In–N bond cleavage in InCl₂(H₂O)-NHIn(OH)₂(H₂O) (a cluster model of InN) by HF in aqueous solution, explicit solvation by 3 further H2O, 1 mol dm⁻³ etchant, mechanism in which the metal first coordinates the new ligand; ωB97M-V/SMD//B3LYP-D4 (remark: this method missed its lab check; includes the metal's uptake of water; the metal may hold too few waters; forms with a further bridge, which can be much lower, were left out); electronic energy of the entrance-channel complex relative to the separated-reactant asymptote -127.0 kJ mol⁻¹; E_el(TS1, In-F formation) − E_el(separated reactants) -107.6 kJ mol⁻¹; INT electronic energy vs. separated reactants (non-water ligand added to metal, target bond unbroken) -134.9 kJ mol⁻¹; relative electronic energy of transition state 2 (In-N scission and H transfer, separated reactants as zero) -60.5 kJ mol⁻¹; product complex (PC) electronic energy relative to infinitely separated reactants -134.9 kJ mol⁻¹
bare W(100), one impact of a neutral 25 eV He atom, incident along the normal, on a line that passes 1.63 Å from W at the top and 1.06 Å from W 1.5 Å below the top, slab at 0 K, depths below the host's highest atom, negative above it; r2SCAN molecular dynamics (remark: the slab is thin for this impact; one trajectory, not a mean); instantaneous depth of the bombarding particle 0.4 fs into the trajectory -3.12 Å; instantaneous depth of the bombarding particle 2.3 fs into the trajectory -2.47 Å; instantaneous depth of the bombarding particle 4.1 fs into the trajectory -1.82 Å; instantaneous depth of the bombarding particle 6 fs into the trajectory -1.17 Å; instantaneous depth of the bombarding particle 8 fs into the trajectory -0.52 Å; instantaneous depth of the bombarding particle 10 fs into the trajectory 0.12 Å